| Formula | Symmetry | System | Functional | Remark | Result |
|---|---|---|---|---|---|
| Ba2Ag3InAl4 | P-4m2, No. 115 | neutral barium vacancy (VBa), 30-atom cell, from the pure elements | r²SCAN+SOC | doubtful: it includes the strain energy of another functional's geometry | formation energy E_f 3.36 eV |
| AgAsS (001) surface | Pnma, No. 62 | 11.8 Å film | PET-OMat-S (machine-learned potential) | - | surface energy 0.70 J/m² |
| CuFe2S3 | Pnma | Cl substituting for S (next to 2 Cu and 2 Fe), 1 in 12 | optB88-vdW | - | spin polarization near E_F -0.86 %; net μ_spin per cell 0.530 μB; maximum spin magnetic moment on a single atom 0.086 μB |
| PtSbAs (001) surface | P21/c, No. 14 | 6.3 Å film | HSE06 | doubtful: it includes the strain energy of another functional's geometry | surface energy 0.85 J/m² |
| aluminium thiophosphate | C2/m, No. 12 | two-dimensional crystal, 1 layer | BLYP+D3 | - | direction-averaged hole mass m_h (harmonic mean) 1.164 m0 |
| ScZr3Sn2 | P-4m2, No. 115 | neutral carbon in an interstitial position (C_{i}), 24-atom cell | HSE06 | - | N(E) within ~0.4 eV of E_F 0.543 states/eV per atom |
| antarcticite (CaH12O6Cl2) | - | neutral chlorine vacancy (VCl), 42-atom cell, from the pure elements | BEEF-vdW | - | formation energy E_f 4.36 eV |
| PtAg3 | Pm-3m, No. 221 | iridium substituting for platinum (IrPt), 1 in 8 | r²SCAN+rVV10 | - | N(E) within ~0.4 eV of E_F 0.388 states/eV per atom |
| Hf2CS | R3m, No. 160 | nitrogen substituting for sulfur (NS), 11.1% N | OFR2 | - | N(E) within ~0.4 eV of E_F 0.152 states/eV per atom |
| Ti5Mo (110) surface | P-1, No. 2 | 7.9 Å film | r2SCAN | - | N(E) within ~0.2 eV of E_F 1.466 states/eV per atom |
| Sr2Pd2Bi3 (100) surface | C2/m, No. 12 | 15.9 Å film | PBEsol | - | E_vac − E_F 3.14 eV |
| LiAg3Cl4 | I-42m, No. 121 | sulfur substituting for chlorine (SCl), 6.25% S | TASK | doubtful | net μ_spin per cell 1.005 μB; maximum spin magnetic moment on a single atom 0.291 μB |
| ZrTi3Nb2Sb2 | I4mm, No. 107 | - | WC | doubtful: it includes the strain energy of another functional's geometry | formation energy -0.37 eV per atom |
| CsUAuSe3 (110) surface | Cmcm, No. 63 | 12.0 Å film | r2SCAN | - | net spin moment 0.33 μB/atom |
| Tl2HSBr | - | slab cut parallel to the (100) plane, about 12 Å thick (on the ordered crystal's own axes), with K for the outermost Tl | HSEsol | - | IP 5.14 eV |
| Ta8Pt (100) surface | I4/mmm, No. 139 | 14.4 Å film | optB88-vdW | - | N(E) within ~0.2 eV of E_F 0.933 states/eV per atom |